PbHg3Se3Te (Pmm2) by DFT (PBEsol) -> formation energy per atom -0.19 eV atom⁻¹
HgS (P42/mnm) by r2SCAN meta-GGA -> formation energy per atom -0.16 eV atom⁻¹ [observed: HgS (red, P3121): formation enthalpy -13.9 kcal/mol (298 K)]
ordered TiCl1.5Br1.5 (Amm2) by rev-vdW-DF2 -> formation energy per atom -1.66 eV atom⁻¹
BaLuAgS2Te (Cmcm) by r2SCAN meta-GGA -> formation energy per atom -1.65 eV atom⁻¹
Li3MoO3Cl3 (R3) by TM (remark: doubtful: it includes the strain energy of another functional's geometry) -> formation energy per atom -1.84 eV atom⁻¹
GeSc2S4 (Cccm) by PET-OMAD-S (machine-learned potential) -> formation energy per atom -1.41 eV atom⁻¹
Cd3ZnHg2O6 (C2/c) by DFT (PBEsol) -> formation energy per atom -0.83 eV atom⁻¹
ZrRhAu (I4mm) by N12 -> formation energy per atom -0.64 eV atom⁻¹
Fe6Al2N (P4/mmm) by DFT-LDA (remark: doubtful: it includes the strain energy of another functional's geometry) -> formation energy per atom -0.37 eV atom⁻¹
CSe2 (P42/mnm), started as P41212 by rVV10 -> formation energy per atom 0.68 eV atom⁻¹
CaCoOS (Cmc21) by DFT (PBEsol) -> formation energy per atom -1.61 eV atom⁻¹
Pb3CdSe4 (I4/mmm) by DFT-LDA -> formation energy per atom -0.48 eV atom⁻¹
Hf2VGe2 (P4/mbm) by r2SCAN+SOC -> formation energy per atom -0.64 eV atom⁻¹
LaLuAl2O6 (P4/mmm) by DFT (PBEsol) -> formation energy per atom -3.33 eV atom⁻¹
VWS2Se2 (P-3m1) by rVV10 -> formation energy per atom -0.75 eV atom⁻¹
MgPtGa (I4mm) by PET-OMat-S (machine-learned potential) -> formation energy per atom -0.61 eV atom⁻¹
Hf3Cu (P4/mmm) by r2SCAN meta-GGA -> formation energy per atom -0.07 eV atom⁻¹
La4CoPdSn8 (Cm) by DFT (PBEsol) -> formation energy per atom -0.73 eV atom⁻¹
Ni2AgCu2In (P3m1) by DFT-LDA (remark: doubtful: it includes the strain energy of another functional's geometry) -> formation energy per atom 0.04 eV atom⁻¹
TaNb3C2N2 (P3m1) by r2SCAN meta-GGA -> formation energy per atom -0.82 eV atom⁻¹
Fe5PtNi6 (Immm) by TM (remark: doubtful: it includes the strain energy of another functional's geometry) -> formation energy per atom -0.09 eV atom⁻¹
TaS2 (Pa-3) by r2SCAN meta-GGA (remark: doubtful: it includes the strain energy of another functional's geometry) -> formation energy per atom -0.79 eV atom⁻¹ [observed: TaS2 (phase not stated): formation enthalpy -84.6 kcal/mol (298 K)]
TiGe (Cmmm) by SCAN+rVV10 -> formation energy per atom -0.58 eV atom⁻¹
YZnIn2 (P4/nmm) by PET-OMAD-S (machine-learned potential) -> formation energy per atom -0.36 eV atom⁻¹
Sr4Zn2N2AsP (Pm) by DFT (PBEsol) -> formation energy per atom -0.87 eV atom⁻¹
V4Co4SiGe3 (P-43m) by r2SCAN meta-GGA (remark: doubtful: it includes the strain energy of another functional's geometry) -> formation energy per atom -0.42 eV atom⁻¹
In4Ga3P5As2 (R3m) by PET-OMat-S (machine-learned potential) -> formation energy per atom 0.01 eV atom⁻¹
Hf2SnSSe5 (Cm) by SCAN+rVV10 -> formation energy per atom -1.09 eV atom⁻¹
Ti2AuAl (I4/mmm) by SCAN+rVV10 -> formation energy per atom -0.64 eV atom⁻¹
MgBe2Zn3Te6 (P3m1) by DFT (PBEsol) -> formation energy per atom -0.41 eV atom⁻¹
Sm2ZnSi (P4/mmm) by DFT (PBEsol) -> formation energy per atom -0.42 eV atom⁻¹
C8H7AsO2 (P21) by r2SCAN meta-GGA (remark: doubtful: it includes the strain energy of another functional's geometry) -> formation energy per atom -0.14 eV atom⁻¹